Computed values

DFT (PBEsol) predicts that Ga6PSb3As2 [C2, monoclinic] has a G_VRH of 36.12 GPa, a Young's modulus (Voigt–Reuss–Hill average) of 90.34 GPa, a frequency of the highest optical mode at Γ in the computed cell of 322.0 cm⁻¹, a Ga6PAs5–Ga6PSb5 mixing energy (C2 endmembers as reference) of 29.52 meV/atom, an isotropic Poisson ratio (VRH) of 0.251 and an empirically predicted hardness HV of 5.454 GPa.